Computed values

amorphous Ga-Zn-O with Ga:Zn = 5:1, O atom (bonded to 3 Ga and 1 Zn; 3.53 Å from the defect) at an O vacancy (charge +2; the missing O was bonded to 2 Ga and 2 Zn; nearest metals Ga at 2.2 Å, Ga at 2.4 Å, Zn at 2.5 Å, Zn at 2.8 Å and Ga at 3.4 Å)
functional: DFT-r2SCAN
remark: such values missed their lab check; a learned potential made the glass
¹⁷O QCC (C_Q): 2.34 MHz
EFG tensor asymmetry: 0.22

hydroxylated β-Ga2O3(010) surface (5.8 terminal OH nm⁻², 5.8 bridging OH nm⁻²), reaction O-H* + Ga(NMe2)3 → O-Ga(NMe2)2* + HNMe2 (first ligand exchange), 1.37 nm² surface cell
functional: r²SCAN+rVV10
remark: not checked against measurements; other bonds change too
reaction energy from separated reactants to adsorbed products, before desorption: -1.92 eV

isolated La atom dissolved in bond-switching-generated amorphous SiO2 of standard density, q = +1, midgap Fermi level, mean over the most stable site in each supercell
functional: PBEsol on r²SCAN geometries
remark: not checked against measurements; the glass is a bond-switching model
incorporation energy with respect to bulk La: -1.20 eV
E_sol vs. isolated La atom: -5.94 eV

NiSi2 (space group Fm-3m), K substituting for Ni
functional: RPBE on r²SCAN geometries
remark: not checked against measurements
defect formation energy of dissolved K, chemical potentials fixed by bulk K and bulk Ni: 7.81 eV

Ru2Al3 (space group I4/mmm), He migration by the interstitial mechanism, in the slowest direction, along [001]
functional: PBEsol + harmonic transition-state theory on rescaled r²SCAN geometries and vibrations
remark: not checked against measurements; most of the impurity would be trapped at vacancies, so a measured diffusivity would be lower; reaching this path from the most stable site may cost more
log10 of the diffusion coefficient in m²/s at 100 °C: -20.5
log10 of the diffusion coefficient in m²/s at 400 °C: -13.9
log10 of the diffusion coefficient in m²/s at 800 °C: -10.9
diffusion Ea (local Arrhenius slope, 400 °C): 1.09 eV
base-10 logarithm of the Arrhenius prefactor for diffusion in m²/s at 400 °C: -5.7

amorphous Ga-Zn-O with Ga:Zn = 1:1, O atom (neighbours Ga at 1.79 Å (which has 4 O), Ga at 1.84 Å (4 O), Zn at 2.00 Å (5 O); 3.18 Å from the defect) at an O vacancy holding one H (charge +1; as H on metal; the missing O was bonded to 2 Ga and 1 Zn; nearest metals Ga at 1.8 Å, Zn at 2.1 Å, Ga at 2.8 Å, Zn at 2.9 Å and Ga at 3.2 Å)
functional: LAK on r²SCAN geometries
remark: such values missed their lab check; a learned potential made the glass
¹⁷O QCC (C_Q): 5.01 MHz
EFG tensor asymmetry: 0.63

F-43m GaSb containing 5.5×10²⁰ cm⁻³ of O_Sb defects (3.12% of Sb sites), periodic array of neutral dopants, undoped r2SCAN+rVV10 lattice, site symmetry 3m, no SOC
functional: DFT-r2SCAN
remark: not checked against measurements; another form is close in energy, and other methods may prefer it; its carriers are neither clearly free nor bound; the conduction band edge is ill-defined
energy of the lowest split conduction-band-edge level in the doped crystal relative to the undoped edge: -0.890 eV
fraction of conduction-band-edge spectral weight in the lowest of the split levels: 32 %
dopant-induced shift of the second-lowest CBM sublevel: 0.101 eV
CB-edge spectral weight in the 2nd-lowest split level: 50 %

InAl3P4 (space group P-43m), B on In's site, an ordered alloy, in the growth that favours it most, with chemical potentials relative to the elements of -0.26 eV for B and -0.05 eV for In
functional: r²SCAN with HSE06 band edges
remark: not checked against measurements
defect formation energy at the valence band maximum (q = +2): 2.16 eV
defect formation energy at the valence band maximum (q = 0): 1.50 eV
ΔHf (EF = E_VBM + Eg/2): 1.50 eV

sinoite (Si2N2O), missing Si atom, most favourable atomic arrangement for each defect charge
functional: DD-r²SCAN
remark: not checked against measurements
Ω_rel at q = 0: -10.7 Å3
biaxial strain coefficient of the formation energy, (001) plane, tensile strain positive, charge state q = 0: 362 meV/%
slope of defect formation energy vs. axial tensile strain, uniaxial stress in the [100] direction, q = 0: -1 meV/%

ordered Hf0.5Zr0.5O2 (space group Pc), Mn substituting for Hf, polar orthorhombic phase, Hf and Zr in alternate (001) planes, charge +1, spin 2, about C1 symmetry, nucleus: Mn with 6 O at 1.87 to 1.99 Å, part of the defect and with the most spin
functional: r²SCAN on HSE06 geometries
remark: a state with opposed spins is lower; the ground state is unsure
Voronoi spin population of the atom: 2.843 electrons

(0001)-cut slab of B4 (wurtzite, P63mc) ZnO with 7 cationic layers and vacuum on both sides, 2 × 2, OH⁻ and H⁺ adsorbed on the positive and negative faces respectively, 2 of each per cell, 1 Ca for Zn per 36 Å² cell in the outermost cation layer on the positive side
functional: LDA on r²SCAN+rVV10 geometries
remark: the same calculation in r2SCAN+rVV10 missed its lab check
E_seg of Ca from mid-film, negative = favorable: -1.159 eV per Ca

the third transition state in the aqueous cleavage of the Ge-O bond of Ge(OH)3-OGe(OH)3 (a cluster model of GeO2) by HF, 1 further explicit water, etchant at 1 mol/L, associative path; at this point: 2 H transfers
functional: B3LYP-D4/C-PCM
Ge–O distance to the leaving group: 1.886 Å
absolute value of the imaginary frequency: 524 cm-1

a 5-atom Ti cluster on bare Si(100), with buckled dimers (p(2×2)), lowest form found, unreacted with the surface
functional: DFT-PBEsol
remark: the same calculation in r2SCAN+rVV10 missed its lab check; an atom lies within the surface; the intact adatom is only metastable; a larger cell may hold a lower, longer shape; rests on an intact structure that is metastable against reacting with the surface; the flat form isn't level
binding energy per atom relative to isolated adatoms (positive = bound): -0.13 eV

protonolysis reaction TaHI4(g) + H2(g) → TaH2I3(g) + HI(g)
functional: transition-state theory with Eckart tunneling on ωB97M-V//ωB97X-D3(BJ)
remark: this method missed its lab check on rates
base-10 logarithm of the high-pressure-limit probability of reaction per collision at 100 °C: -19.5
base-10 logarithm of the high-pressure-limit probability of reaction per collision at 200 °C: -15.9
base-10 logarithm of the high-pressure-limit probability of reaction per collision at 300 °C: -13.6
base-10 logarithm of the high-pressure-limit probability of reaction per collision at 400 °C: -12.0

clean AlN(10-10) surface, surface Al atom (bonded to 3 N, and to C of the adsorbate; level with the adsorbate-free surface's top heavy atom; one of 2 alike) beside adsorbed RuCp2 (with a ligand detached from its metal), 1.08 nm⁻² coverage
functional: PBEsol ΔSCF on r²SCAN+rVV10 geometries
remark: its lab check passed, but had no case like this; partly dissociated, with a bond stretched by over 18%
aluminum 2p3/2 core-electron binding energy shift (ΔCEBE) from the same level in the substrate: 0.38 eV

rearranged form of amorphous SiO2 with F, one impact of a neutral 25 eV Kr atom, incident along the normal, on a line that passes 0.56 Å from F 1.4 Å below the top and 0.92 Å from Si 2.3 Å below the top, slab at 0 K, at the moment of the greatest force on the projectile
functional: r²SCAN molecular dynamics
remark: one trajectory, not a mean; a learned potential made the glass
force on the bombarding species: 17.1 eV/Å
projectile–nearest F distance: 1.84 Å